Calculated properties

indium-doped diamond (Fd-3m, 3.12% of C sites substituted, 5.5×10²¹ cm⁻³), periodic array of neutral dopants, at the undoped r2SCAN lattice, no spin-orbit coupling / r²SCAN (remark: not checked against measurements; its carriers are neither clearly free nor bound; the valence band edge is ill-defined) / theoretical mean energy of the lowest impurity band in the gap above the valence band edge 0.25 eV / theoretical bottom of the lowest impurity band in the gap, above the valence band edge -0.01 eV / theoretical top of the lowest impurity band in the gap above the valence band edge 1.48 eV / fractional occupation of the lowest impurity band within the gap 97 % / percentage of the lowest impurity band in the gap residing on In 29 % / In-neighbor fraction of the lowest IB in the gap 38 %